compound; case; method; remark; result
Ta solute atom in the Σ7 (321)/[-111] symmetric tilt GB in face-centred cubic Ir; one solute per 0.83 nm² of boundary area; r²SCAN; only its sign was checked against measurements; "ΔW_sep per solute atom (Rice-Wang), as-cleaved solute site, negative for embrittlement 0.26 eV; solute-induced change in work of separation, without solute migration to a more stable surface site 0.05 J/m²"
Sn at the coincidence heterointerface of Rh(111) on Si-terminated 3C-SiC(111); 0.75 nm² of interface per solute atom, surface cell ratio 4:3, relative rotation 30°, residual SiC strain 0.7% / 0.7%; RPBE; "the same calculation in r2SCAN missed its lab check; an idealized interface, with no sites tried inside the SiC; the conductor would break within itself first"; Rice-Wang change in work of separation per solute atom, solute on the Rh fracture surface (negative if embrittling) -1.13 eV
Pd at the (11-21)[1-100] symmetric tilt grain boundary of hcp Ru; one solute per 0.84 nm² of boundary area; r²SCAN; "only its sign was checked against measurements; the host has moments that may be an artifact"; "ΔW_sep per solute atom (Rice-Wang), as-cleaved solute site, negative for embrittlement -1.12 eV; solute-induced change in work of separation, without solute migration to a more stable surface site -0.21 J/m²"
H-doped Au Σ5 (310)[001] symmetric tilt grain boundary (fcc); one solute per 0.54 nm² of boundary area; RPBE; only its sign in r2SCAN was checked against measurements; change in ideal work of separation per segregant atom, Rice-Wang thermodynamic model, segregant at its most favourable site on either fracture surface (negative if embrittling) -0.49 eV
Mn at the Rh/TaN coincidence phase boundary, (111) plane of Rh against the N-terminated (0001) plane of WC-type TaN; 1.00 nm² of interface per solute atom, surface cell ratio 16:13, relative rotation 13.9°, residual TaN strain 1.5% / 1.5%; PBEsol; "the same calculation in r2SCAN missed its lab check; an idealized interface, with no sites tried inside the TaN; the fracture surfaces are metastable"; solute-induced change in the work of separation per solute atom in the Rice-Wang model, solute on the TaN side after fracture (negative = embrittling) -0.02 eV
Ta at the coincidence interface of Ru(0001) with N-terminated wurtzite AlN(000-1); one solute atom per 0.76 nm², matched at 4:3 surface cells, rotated by 30°, AlN strained by 0.5% and 0.5%; PBEsol; "the same calculation in r2SCAN missed its lab check; an idealized interface, with no sites tried inside the AlN; includes a transfer of charge that parted faces wouldn't have"; solute-induced change in the work of separation per solute atom in the Rice-Wang model, solute on the AlN side after fracture (negative = embrittling) -2.38 eV
P segregated to the coincidence interface between Ru(0001) and TiN(001); 1.01 nm² of interface per solute atom, surface cell ratio 16:11, relative rotation 4.3°, residual TiN strain 3.1% / -0.2%; r²SCAN; "this method missed its lab check; an idealized interface, with no sites tried inside the TiN"; "solute-induced change in the work of separation per solute atom in the Rice-Wang model, solute on the TiN side after fracture (negative = embrittling) 1.54 eV; change in work of separation per unit area, solute on the TiN fracture surface 0.24 J/m²"
P at the Ir(111)/bilayer graphene coincidence interface; one solute atom in 0.83 nm², cells matched 13:16 at the surfaces, in-plane twist 13.9°, graphene strains -0.5% and -0.5%; rev-vdW-DF2; "the same calculation in r2SCAN missed its lab check; an idealized interface, with no sites tried inside the graphene"; change in work of separation per solute atom (Rice-Wang model, solute left on the graphene surface, negative for embrittlement) 4.53 eV
bismuth solute at the Σ3[1-10](112) symmetrical tilt grain boundary in body-centered cubic molybdenum; one solute per 0.73 nm² of boundary area; PBEsol; only its sign in r2SCAN was checked against measurements; change in ideal work of separation per segregant atom, Rice-Wang thermodynamic model, segregant at its most favourable site on either fracture surface (negative if embrittling) -3.88 eV
As substituting for Si at the coincidence interface of C54 TiSi2(001) with N-terminated wurtzite AlN(000-1); interfacial area of 0.79 nm² per solute, 4:9 surface-cell matching, rotated 0.1°, strains of 2.5% and 1.9% applied to AlN, a the shortest and c the longest lattice axis; r²SCAN; "this method missed its lab check; an idealized interface, with no sites tried inside the AlN; the conductor would break within itself first; the fracture surfaces are metastable"; "solute-induced change in the work of separation per solute atom in the Rice-Wang model, solute on the TiSi2 side after fracture (negative = embrittling) -1.02 eV; change in work of separation per unit area, solute on the TiSi2 fracture surface -0.21 J/m²"
P at the coincidence interface of Mo(110) with N-terminated wurtzite AlN(000-1); one solute atom per 0.84 nm², matched at 6:5 surface cells, rotated by 19.5°, AlN strained by 1.4% and -0.6%; r²SCAN; "this method missed its lab check; an idealized interface, with no sites tried inside the AlN"; "Rice-Wang change in work of separation per solute atom, solute on the Mo fracture surface (negative if embrittling) -0.93 eV; ΔW_sep per unit area, solute staying with the Mo slab on separation -0.18 J/m²"
substitutional S on an Mo site at the coincidence interface between tetragonal MoSi2(110) and Ru(0001); Γ = 1/1.24 atoms/nm², 7:19 interface supercell, twisted by 4.2°, Ru lattice strained 1.6% and 1.3%; PBEsol; "the same calculation in r2SCAN missed its lab check; an idealized interface, with no sites tried inside the Ru; the conductor would break within itself first"; solute-induced change in the work of separation per solute atom in the Rice-Wang model, solute on the MoSi2 side after fracture (negative = embrittling) -3.02 eV
Ge solute atom at a CSL interface of Mo(110) and Ru(0001); Γ = 1/1.05 atoms/nm², 15:16 interface supercell, twisted by 24.7°, Ru lattice strained 3% and 0.9%; r²SCAN; "this method missed its lab check; an idealized interface, with no sites tried inside the Ru"; "Rice-Wang change in work of separation per solute atom, solute on the Ru fracture surface (negative if embrittling) -0.66 eV; ΔW_sep per unit area, solute staying with the Ru slab on separation -0.10 J/m²"
Si at the coincidence interface of Ir(111) with N-terminated wurtzite AlN(000-1); one solute atom per 0.77 nm², matched at 4:3 surface cells, rotated by 30°, AlN strained by 1% and 1%; PBEsol; "the same calculation in r2SCAN missed its lab check; an idealized interface, with no sites tried inside the AlN; the fracture surfaces are metastable"; Rice-Wang change in work of separation per solute atom, solute on the Ir fracture surface (negative if embrittling) -0.45 eV
Cu at the Σ9 symmetric tilt boundary with GB plane (114) and tilt axis [1-10] in bcc W; one solute per 0.85 nm² of boundary area; PBEsol; only its sign in r2SCAN was checked against measurements; change in ideal work of separation per segregant atom, Rice-Wang thermodynamic model, segregant at its most favourable site on either fracture surface (negative if embrittling) -1.03 eV
interstitial C at the coincidence interface of Si-terminated CoSi2(111) with Ti(0001); one solute atom per 0.86 nm², matched at 7:12 surface cells, rotated by 10.9°, Ti strained by -2.2% and -2.2%; r²SCAN; "this method missed its lab check; an idealized interface, with no sites tried inside the Ti; the partner has distorted; it's nearly two separate defects in one place; the fracture surfaces are metastable; the host has moments that may be an artifact; the interface was relaxed in a higher electronic state; the conductor would break within itself first"; "solute-induced change in the work of separation per solute atom in the Rice-Wang model, solute on the CoSi2 side after fracture (negative = embrittling) 3.39 eV; change in work of separation per unit area, solute on the CoSi2 fracture surface 0.63 J/m²"
Mn on a Si site at the Σ5 (210)[001] symmetric tilt grain boundary of CaF2-type NiSi2; one solute per 1.30 nm² of boundary area; PBEsol; "not checked against measurements; the cut leaves faces that lie above the crystal's plain ones"; change in ideal work of separation per segregant atom, Rice-Wang thermodynamic model, segregant at its most favourable site on either fracture surface (negative if embrittling) 0.35 eV
Zr substituting for Si at the coincidence interface of Si-terminated CoSi2(111) with Ta-terminated WC-type TaN(0001); one solute atom per 0.86 nm², matched at 7:12 surface cells, rotated by 10.9°, TaN strained by -2.2% and -2.2%; PBEsol; "the same calculation in r2SCAN missed its lab check; an idealized interface, with no sites tried inside the TaN; the conductor would break within itself first"; solute-induced change in the work of separation per solute atom in the Rice-Wang model, solute on the TaN side after fracture (negative = embrittling) 3.12 eV
Ru solute atom at a CSL interface of Mo(110) and Ti(0001); Γ = 1/1.05 atoms/nm², 15:14 interface supercell, twisted by 0.4°, Ti lattice strained 1.4% and -0.6%; r²SCAN; "this method missed its lab check; an idealized interface, with no sites tried inside the Ti; the partner has distorted; may depend strongly on the coverage; a lower, rearranged form isn't counted; the host has moments that may be an artifact"; "Rice-Wang change in work of separation per solute atom, solute on the Ti fracture surface (negative if embrittling) 1.77 eV; ΔW_sep per unit area, solute staying with the Ti slab on separation 0.27 J/m²"
Ru substituting for Co at the coincidence interface of Si-terminated CoSi2(111) with Ru(0001); Γ = 1/0.86 atoms/nm², 7:13 interface supercell, twisted by 5.2°, Ru lattice strained 2% and 2%; PBEsol; "the same calculation in r2SCAN missed its lab check; an idealized interface, with no sites tried inside the Ru; the conductor would break within itself first"; solute-induced change in the work of separation per solute atom in the Rice-Wang model, solute on the CoSi2 side after fracture (negative = embrittling) 0.91 eV
Al-for-Si substitution at the commensurate tetragonal MoSi2(110)/β-Si3N4(0001) interface; 0.53 nm² of interface per solute atom, surface cell ratio 3:1, relative rotation 29.9°, residual Si3N4 strain 3.1% / 2.8%; r²SCAN; "this method missed its lab check; an idealized interface, with no sites tried inside the Si3N4; the fracture surfaces are metastable; holds only for this coverage, as the guest rebuilds the face; includes a transfer of charge that parted faces wouldn't have"; "solute-induced change in the work of separation per solute atom in the Rice-Wang model, solute on the Si3N4 side after fracture (negative = embrittling) -0.80 eV; change in work of separation per unit area, solute on the Si3N4 fracture surface -0.24 J/m²"
Ni at the coincidence heterointerface of Ir(111) on Si-terminated 3C-SiC(111); 0.77 nm² of interface per solute atom, surface cell ratio 4:3, relative rotation 30°, residual SiC strain 1.9% / 1.9%; PBEsol; "the same calculation in r2SCAN missed its lab check; an idealized interface, with no sites tried inside the SiC; the conductor would break within itself first"; Rice-Wang change in work of separation per solute atom, solute on the Ir fracture surface (negative if embrittling) 0.13 eV
Sc solute atom at a CSL interface of Cu(111) and Ru(0001); Γ = 1/0.72 atoms/nm², 13:12 interface supercell, twisted by 16.1°, Ru lattice strained -2.7% and -2.7%; RPBE; "the same calculation in r2SCAN missed its lab check; an idealized interface, with no sites tried inside the Ru; the conductor would break within itself first"; Rice-Wang change in work of separation per solute atom, solute on the Cu fracture surface (negative if embrittling) 0.42 eV
O interstitial at the (114)[1-10] symmetric tilt GB in C11b WSi2; one solute per 0.82 nm² of boundary area; PBEsol; not checked against measurements; change in ideal work of separation per segregant atom, Rice-Wang thermodynamic model, segregant at its most favourable site on either fracture surface (negative if embrittling) -2.54 eV